Computed values

Calculations on Mo_S substitutional impurity in unsupported Janus monolayer MoSSe with 2H structure with r2SCAN+rVV10 yield a most stable charge with Fermi level in mid gap of 0.00 e.